Simulation summary

| crystal | case | method | remark | result |
|---|---|---|---|---|
| amorphous In-Ga-Zn-O (In:Ga:Zn = 1:1:2) | Ga atom (bonded to 4 O; 3.80 Å from the defect) at an O vacancy with one H 3.4 Å away (charge -1; as H on metal; the missing O was bonded to 1 Ga and 3 Zn; the metals nearest to the vacant site are Zn at 1.5 Å, Ga at 1.6 Å, Zn at 2.8 Å, Zn at 3.3 Å and Zn at 3.4 Å) | HSE06 on r2SCAN geometries | such values missed their lab check; a learned potential made the glass; metals trap two of the electrons, and in HSE06 such forms are almost never as stable as charge +1 | quadrupole coupling C_Q of ⁷¹Ga 20.7 MHz |
| reactant complex of the gas-phase abstraction Si(CH3)3(N(CH3)2) + O → Si(CH2)(CH3)2(N(CH3)2) + OH | triplet state | ωB97M-V//ωB97X-D3(BJ) | not checked against measurements | enthalpy at 298 K relative to the separated reactants -33.4 kJ/mol |